Calculated properties

Calculations on Cs2NaInH6 (Fm-3m) with PBEsol+D3(BJ)-ATM yield an ε(0) of 9.7.

With DFT-r2SCAN, we obtain for ordered Ba0.8Ca0.2Te (I4/mmm) an ε(0) of 16.7.

With DFT-PBEsol, we obtain for KLaO2 (P63/mmc) an ε(0) of 17.7.

Calculations on BeO (P42/mnm) (+4.5% equibiaxial strain in (110)) with DFT-PBEsol yield an ε(0) of 7.8. When unstrained BeO (P63mc) is measured, the static permittivity is 6.8 (ceramic).

With DFT-PBEsol, we obtain for high-temperature BaGeO3 an ε(0) of 11.8.

Calculations on RbCs2P (Fm-3m) with DFT-PBEsol (remark: doubtful) yield an ε(0) of 26.8.

Calculations on Lu2C3N6 (R32) (+2.25% biaxial strain in the (10-10) plane) with DFT-PBEsol yield an ε(0) of 9.5.

Calculations on rock-salt TlBr (Fm-3m) with DFT-PBEsol yield an ε(0) of 18.2. Experimentally, TlBr (cubic, Pm-3m) has a static permittivity of 29.8 (298 K).